Simulation summary

formula; symmetry; method; volume per atom [A^3/atom]
cubic CdSc3N; Pm-3m, #221; r2SCAN+rVV10; 18